DFT results

DFT (r2SCAN) run on Zr4ZnSi (zirconium zinc silicide) (P4/mcc, no. 124) finished: ρλ product along the least favorable axis = 17.2 ×10⁻¹⁶ Ω m²
DFT (r2SCAN) run on intermetallic ZrNi4Al (F-43m, no. 216) finished: N(E_F) = 0.79 per eV per atom
DFT (r2SCAN) run on Tb3Tl5 (Cmcm) finished: ε_2 at 3 eV excluding the intraband (Drude) term = 14, ε_2 at 5 eV excluding the intraband (Drude) term = 7.1
DFT (r2SCAN) run on VW4Cr5 (P4/mmm) finished: closest V–Cr contact distance = 2.57 Å, closest W–Cr contact distance = 2.60 Å
DFT (r2SCAN) run on intermetallic HfZr2Ni9 (P4/mmm, no. 123) finished: Re(ε) at 633 nm = 18, optical dielectric constant (imaginary part, 633 nm) = 43
DFT (r2SCAN) run on VFe6Al (P4/mmm) finished: ε_2 at 0.5 eV excluding the intraband (Drude) term = 46, ε_2 at 0.75 eV excluding the intraband (Drude) term = 52, ε_2 at 1 eV excluding the intraband (Drude) term = 53, ε_2 at 1.25 eV excluding the intraband (Drude) term = 36, ε_2 at 1.5 eV excluding the intraband (Drude) term = 26, ε_2 at 2 eV excluding the intraband (Drude) term = 21
DFT (r2SCAN) run on Zr4P3S (R-3m, no. 166) finished: Zr 4d partial density of states at the Fermi level per eV per Zr atom = 0.70, P 3p partial density of states at the Fermi level per eV per P atom = 0.077, S 3p partial density of states at the Fermi level per eV per S atom = 0.12
r2SCAN+rVV10 run on C8H6Br4 (P-1) finished: modulus of rigidity (G) = 4.1 GPa, Young's modulus = 11.1 GPa, Poisson's ratio = 0.34, calculated density = 2.71 g/cc, K = 10.8 GPa, universal anisotropy index A^U = 3.0
r2SCAN+rVV10 run on Y6As2Te3S (C2/m, no. 12) finished: main component V_zz of the EFG tensor at As = 0.78 ×10²¹ V/m², asymmetry parameter of the electric field gradient at As = 0.99, As NQCC (absolute value) = 5.84 MHz, highest zero-field quadrupole resonance frequency of the As nuclei = 3.36 MHz, main component V_zz of the EFG tensor at S = 0.74 ×10²¹ V/m², asymmetry parameter of the electric field gradient at S = 0.75
r2SCAN+SOC run on LiNbO3 (R3m) finished: spin splitting of the valence band = 0.00 meV, spin splitting Δ_CB = 61 meV
r2SCAN+rVV10 run on Li2TlScCl6 (lithium thallium scandium chloride) (R-3, no. 148) finished: n(Tl 6s) per atom summed over filled states = 2.0, band center ε_6s − E_VBM of occupied Tl states = -2.71 eV, n(Tl 6p) per atom summed over filled states = 0.6, n(Sc 3d) per atom summed over filled states = 1.5, n(Cl 3p) per atom summed over filled states = 5.6, band center ε_3p − E_VBM of occupied Cl states = -1.75 eV
DFT (r2SCAN) run on intermetallic LaMg2Ga6 (Immm, no. 71) finished: mean La Bader volume = 24.2 Å³, mean Mg Bader volume = 6.4 Å³, mean Ga Bader volume = 24.6 Å³